formula & case & functional & remark & ε(+2/+1) − E$_{VBM}$, In$_{0.5}$Ga$_{0.5}$As [eV] & ε(+1/0) − E$_{VBM}$, In$_{0.5}$Ga$_{0.5}$As [eV] \\
\hline
Ga at the As site near the In$_{0.5}$Ga$_{0.5}$As(110) interface with Al$_2$O$_3$ on top & 0.7 Å into the In0.5Ga0.5As from interface 1, the upper (110) face of In0.5Ga0.5As against Al2O3, at a site bonded to 1 Al + 2 Ga + 1 In & TASK & one site in one model; one charge is only metastable; includes a wider rearrangement of the stack; the same calculation in HSE06 missed its lab check & -0.35 & -0.12 \\